First-principles data

With PBE, we obtain for P-site Si (SiP) (site 2 of 3) in ordered In0.6Ga0.4P0.6As0.4 (space group R3m, no. 160) (16.7% Si) a theoretical gap between the highest occupied and lowest unoccupied levels of 0.000 eV.
Calculations on ordered Sn0.25Si0.25Ge0.5 (space group P1, no. 1) with PBE yield a theoretical gap between the highest occupied and lowest unoccupied levels of 0.000 eV.
Calculations on a neutral Ge-site vacancy (VGe) (site 1 of 9) in ordered Ge0.75Si0.25 (space group Cm, no. 8) (36-atom cell) with GFN1-xTB (tight binding) yield a theoretical gap between the highest occupied and lowest unoccupied levels of 0.000 eV.
Calculations on a neutral As-on-In antisite defect (AsIn) (site 6 of 6) in ordered InP0.5As0.5 (space group Pm, no. 6) (24-atom cell) with PBE yield a theoretical gap between the highest occupied and lowest unoccupied levels of 0.000 eV.
With HSE06, we obtain for a neutral Se-on-Sn antisite defect (SeSn) in a sheet of ZrSnSe4 (36-atom cell) (remark: doubtful: the step to a band edge, which was taken from another method's bands, may not hold here) a theoretical gap between the highest occupied and lowest unoccupied levels of 0.284 eV.
Calculations on a neutral W-site vacancy (VW) in cubic tungsten trioxide (32-atom cell) with PBEsol yield a theoretical gap between the highest occupied and lowest unoccupied levels of 0.000 eV.
With LDA, we obtain for N substituting for O (4-fold site) in InCu3O2 (space group P2) (25% N) a theoretical gap between the highest occupied and lowest unoccupied levels of 0.000 eV.
Calculations on CuAgBr2 (space group P-4m2, no. 115) with PBE+D3(BJ) yield a theoretical gap between the highest occupied and lowest unoccupied levels of 0.156 eV.
With mBJ, we obtain for a neutral Ta-on-Nb antisite defect (TaNb) in TaNb2N3 (space group R32, no. 155) (under -1% of biaxial strain in the (0001) plane, 24-atom cell) a theoretical gap between the highest occupied and lowest unoccupied levels of 0.000 eV.
With LDA, we obtain for a neutral S-site vacancy (VS) (site 7 of 7) in ordered W0.75Mo0.25S1.75Se0.25 (space group P3m1, no. 156) (48-atom cell) a theoretical gap between the highest occupied and lowest unoccupied levels of 0.189 eV.
Calculations on RhCo3Si4 (space group R3, no. 146) with r2SCAN yield a theoretical gap between the highest occupied and lowest unoccupied levels of 0.000 eV.
With PBEsol, we obtain for P substituting for Te in K3SbTe4 (space group I-43m) (1 in 16) a theoretical gap between the highest occupied and lowest unoccupied levels of 0.000 eV.